{"compound": "Ge(100)-(2×1), with one F on each dimer atom", "system": "etch step (*Ge)2(*GeF)GeF + MeOH(g) → (*Ge)2(*GeF)Ge(OCH3) + HF(g) (MeOH replacing F), 1.28 nm² cell", "method": "transition-state theory on HSE06-D3(BJ)//r2SCAN+rVV10 with a CCSD(T) cluster correction", "remark": "r2SCAN+rVV10 missed its lab check on barriers; the products lie above the transition state", "common logarithm of the rate in s⁻¹ per empty site for crossing the barrier from the gas at 1 Torr and 25 °C": 2.7, "common logarithm of the rate in s⁻¹ per empty site for crossing the barrier from the gas at 1 Torr and 250 °C": 2.1, "common logarithm of the rate in s⁻¹ per empty site for crossing the barrier from the gas at 1 Torr and 600 °C": 1.9, "log base 10 of the per-second reaction rate constant of the adsorbed species at 25 °C": 3.5, "log base 10 of the per-second reaction rate constant of the adsorbed species at 250 °C": 7.2, "log base 10 of the per-second reaction rate constant of the adsorbed species at 600 °C": 9.1}
{"compound": "α-cristobalite SiO2(101) with 4.9 single silanols per nm²", "system": "reaction O-SiMe(OMe)2* + H2O → O-SiMe(OH)(OMe)* + MeOH (co-reactant's ligand exchange; following O-H* + SiMe(OMe)3 → O-SiMe(OMe)2* + MeOH; the grafted Si is bonded to one O of the surface), 1.63 nm² cell", "method": "transition-state theory on RPBE//r2SCAN+rVV10", "remark": "r2SCAN+rVV10 missed its lab check on barriers; a higher saddle may lie on the way", "log_10 r for barrier crossing from the gas phase (r in s⁻¹ per unoccupied site, p = 1 Torr, T = 100 °C)": -14.9, "log_10 r for barrier crossing from the gas phase (r in s⁻¹ per unoccupied site, p = 1 Torr, T = 200 °C)": -11.7, "log_10 r for barrier crossing from the gas phase (r in s⁻¹ per unoccupied site, p = 1 Torr, T = 300 °C)": -9.6, "log_10 r for barrier crossing from the gas phase (r in s⁻¹ per unoccupied site, p = 1 Torr, T = 400 °C)": -8.1, "base-10 log of the elementary-step rate constant, in s⁻¹, from the adsorbed initial state at 100 °C": -7.6, "base-10 log of the elementary-step rate constant, in s⁻¹, from the adsorbed initial state at 200 °C": -3.7}
{"compound": "H/Si(001)-(2×1), H-covered everywhere but the reaction site", "system": "reaction Si3H8(g) → Si3H7* + H* (dissociative adsorption) at neighbouring atoms of two dimers in one row (bare Si and bare Si), 2.36 nm² slab cell", "method": "transition-state theory on r2SCAN+rVV10", "remark": "this method missed its lab check on barriers", "lg(r/s⁻¹) per free surface site, gas → TS, 1 Torr, 400 °C": 3.3, "lg(r/s⁻¹) per free surface site, gas → TS, 1 Torr, 600 °C": 2.6, "lg(r/s⁻¹) per free surface site, gas → TS, 1 Torr, 800 °C": 2.2, "lg(r/s⁻¹) per free surface site, gas → TS, 1 Torr, 1000 °C": 2.0, "log10[k(400 °C)/s⁻¹], starting from the adsorbed state": 11.8, "log10[k(600 °C)/s⁻¹], starting from the adsorbed state": 11.9}
{"compound": "β-Si3N4(0001) with 6.0 Cl and 6.0 NH per nm²", "system": "etch step (*N)SiCl3 + HCl(g) → *NH + SiCl4(g) (HCl breaking the last Si-N back bond; once the site has reacted with 2 HCl), 1.50 nm² cell", "method": "transition-state theory on HSE06-D3(BJ)//r2SCAN+rVV10 with a CCSD(T) cluster correction", "remark": "r2SCAN+rVV10 missed its lab check on barriers; includes the strain of a crowded layer", "common logarithm of the rate in s⁻¹ per empty site for crossing the barrier from the gas at 1 Torr and 25 °C": -20.4, "common logarithm of the rate in s⁻¹ per empty site for crossing the barrier from the gas at 1 Torr and 250 °C": -10.7, "common logarithm of the rate in s⁻¹ per empty site for crossing the barrier from the gas at 1 Torr and 600 °C": -5.4, "log base 10 of the per-second reaction rate constant of the adsorbed species at 25 °C": -14.0, "log base 10 of the per-second reaction rate constant of the adsorbed species at 250 °C": -3.4}
{"compound": "4H-SiC(0001) with 1 ML H (one per top Si)", "system": "reaction Si-H* + AlMe3 → Si-AlMe2* + CH4 (ligand exchange on a hydrogen-ended surface), periodic cell with a 0.98 nm² cross section", "method": "transition-state theory on HSE06-D3(BJ)//r2SCAN+rVV10 with a CCSD(T) cluster correction", "remark": "not checked against measurements; on the hexagonally stacked one of this polytype's two terraces", "log_10 r for barrier crossing from the gas phase (r in s⁻¹ per unoccupied site, p = 1 Torr, T = 100 °C)": -19.8, "log_10 r for barrier crossing from the gas phase (r in s⁻¹ per unoccupied site, p = 1 Torr, T = 200 °C)": -15.8, "log_10 r for barrier crossing from the gas phase (r in s⁻¹ per unoccupied site, p = 1 Torr, T = 300 °C)": -13.1, "log_10 r for barrier crossing from the gas phase (r in s⁻¹ per unoccupied site, p = 1 Torr, T = 400 °C)": -11.2, "base-10 log of the elementary-step rate constant, in s⁻¹, from the adsorbed initial state at 100 °C": -13.5, "base-10 log of the elementary-step rate constant, in s⁻¹, from the adsorbed initial state at 200 °C": -8.2}
{"compound": "hydroxylated rutile SnO₂(110) with 4.7 on-top OH and 4.7 bridging OH per square nanometre", "system": "reaction O-SnBr3* + H2O → O-SnBr2(OH)* + HBr (co-reactant's ligand exchange; following O-H* + SnBr4 → O-SnBr3* + HBr; the grafted Sn is bonded to one O and one OH of the surface), 1.29 nm² slab cell", "method": "transition-state theory on rev-vdW-DF2//r2SCAN+rVV10", "remark": "r2SCAN+rVV10 missed its lab check on barriers; sensitive to the slab's thickness; the products lie above the transition state", "lg(r/s⁻¹) per free surface site, gas → TS, 1 Torr, 100 °C": -1.3, "lg(r/s⁻¹) per free surface site, gas → TS, 1 Torr, 200 °C": -0.7, "lg(r/s⁻¹) per free surface site, gas → TS, 1 Torr, 300 °C": -0.3, "lg(r/s⁻¹) per free surface site, gas → TS, 1 Torr, 400 °C": 0.0, "log10[k(100 °C)/s⁻¹], starting from the adsorbed state": 1.7, "log10[k(200 °C)/s⁻¹], starting from the adsorbed state": 3.9}
{"compound": "clean InN(0001) 2x2, In adatom model", "system": "reaction NH2N(CH3)2(g) → NH2* + N(CH3)2* (dissociative adsorption; NH2 goes to the In rest atom and N(CH3)2 to the In adatom) at an adatom and the nearest rest atom (bare In and bare In), 1.30 nm² slab cell", "method": "transition-state theory on r2SCAN+rVV10", "remark": "this method missed its lab check on barriers; its electronic state is in doubt", "lg(r/s⁻¹) per free surface site, gas → TS, 1 Torr, 700 °C": 4.6}
{"compound": "chlorinated α-Al2O3(0001), with 5.1 terminal Cl and 5.1 bridging OH per nm²", "system": "reaction O-H* + Si2Cl6 → O-Si(SiCl3)Cl2* + HCl (first ligand exchange; SiCl3 = trichlorosilyl), 1.37 nm² cell", "method": "transition-state theory on HSE06-D3(BJ)//r2SCAN+rVV10", "remark": "r2SCAN+rVV10 missed its lab check on barriers", "log_10 r for barrier crossing from the gas phase (r in s⁻¹ per unoccupied site, p = 1 Torr, T = 100 °C)": -34.6, "log_10 r for barrier crossing from the gas phase (r in s⁻¹ per unoccupied site, p = 1 Torr, T = 200 °C)": -27.4, "log_10 r for barrier crossing from the gas phase (r in s⁻¹ per unoccupied site, p = 1 Torr, T = 300 °C)": -22.7, "log_10 r for barrier crossing from the gas phase (r in s⁻¹ per unoccupied site, p = 1 Torr, T = 400 °C)": -19.4, "base-10 log of the elementary-step rate constant, in s⁻¹, from the adsorbed initial state at 100 °C": -27.3, "base-10 log of the elementary-step rate constant, in s⁻¹, from the adsorbed initial state at 200 °C": -19.1}
{"compound": "hydroxylated anatase TiO₂(001) surface with a terminal OH density of 4.7 nm⁻²", "system": "reaction O-Ti(OEt)3* + H2O → O-Ti(OH)(OEt)2* + EtOH (co-reactant's ligand exchange; following O-H* + Ti(OEt)4 → O-Ti(OEt)3* + EtOH; the grafted Ti is bonded to one O and one OH of the surface), 1.28 nm² slab cell", "method": "transition-state theory on RPBE//r2SCAN+rVV10", "remark": "r2SCAN+rVV10 missed its lab check on barriers", "lg(r/s⁻¹) per free surface site, gas → TS, 1 Torr, 100 °C": -7.2, "lg(r/s⁻¹) per free surface site, gas → TS, 1 Torr, 200 °C": -5.4, "lg(r/s⁻¹) per free surface site, gas → TS, 1 Torr, 300 °C": -4.1, "lg(r/s⁻¹) per free surface site, gas → TS, 1 Torr, 400 °C": -3.3}